formula	symmetry	case	functional	remark	result
Ti$_{2}$PdZn	F$\bar{4}$3m	Ga substituting for Zn (GaZn), substitution level 1/8	PBEsol+DMFT	-	highest long-lived on-site d-electron moment in the paramagnetic (PM) phase 1.300 μ_B; instantaneous d-shell moment (maximum over sites) 2.019 μ_B
AuBe5-type UPt$_{5}$	-	Au substituting for Pt (AuPt) (6-fold site), x_Au = 5%	PBEsol+SOC	doubtful	near-Fermi-level density of states (DOS, window half-width ≈ 0.4 eV) 1.233 states/eV per atom; M$_{tot}$ per cell 1.651 μ_B; largest atomic spin magnetic moment 0.531 μ_B; maximum magnitude of the site-projected orbital moment 0.794 μ_B
Zr$_{4}$C$_{2}$SbS	P$\bar{6}$m2	-	DFT (LDA)	-	near-Fermi-level density of states (DOS, window half-width ≈ 0.4 eV) 0.393 states/eV per atom
ScPdAuAg	I$\bar{4}$m2	(100) facet, 4.0-Å-thick slab	DFT (r2SCAN)	-	work function Φ 4.42 eV